When Pd₂SrP₄ in I4/mmm, no. 139 is calculated with WC, the density of states within about 0.2 eV of the Fermi energy is 0.174 states/eV per atom.
We ran HSE03 on Co2ZrGe2 in I4/mmm (+1.6% biaxial strain in the (110) plane) and found that its density of states within about 0.2 eV of the Fermi energy is 0.368 states/eV per atom, its E_strained − E_unstrained is 8.480 meV/atom and its ⟨σ_∥⟩ (tension positive) is 5.710 GPa.
When VW₃CN in Imm2, no. 44 is calculated with DFT (LDA), the density of states within about 0.2 eV of the Fermi energy is 0.412 states/eV per atom.
When Cd₂SrO₃ in Cmmm, no. 65 is calculated with PBEsol+SOC, the density of states within about 0.2 eV of the Fermi energy is 0.146 states/eV per atom.
We ran DFT-HSE06 on AgCuMo₆ in Pm-3, no. 200 and found that its density of states within about 0.2 eV of the Fermi energy is 0.545 states/eV per atom.
When WOF3 in Cmcm (+0.8% biaxial strain in the (100) plane) is calculated with optB88-vdW, the density of states within about 0.2 eV of the Fermi energy is 0.863 states/eV per atom, the E_strained − E_unstrained is 2.176 meV/atom and the ⟨σ_∥⟩ (tension positive) is 3.319 GPa.
We ran DFT (LDA) on W2SiC in Imm2 and found that its density of states within about 0.2 eV of the Fermi energy is 0.251 states/eV per atom and its mean carrier speed at the Fermi energy is 4.538 10⁵ m/s.
When A15 PtTa₃ is calculated with DFT-HSE06, the density of states within about 0.2 eV of the Fermi energy is 0.914 states/eV per atom, the Voigt–Reuss–Hill shear modulus is 116.5 GPa, the Hill-averaged Young's modulus is 301.6 GPa, the elastic stiffness constant C11 is 477.7 GPa, the elastic stiffness constant C12 is 126.7 GPa and the elastic stiffness constant C44 is 88.11 GPa.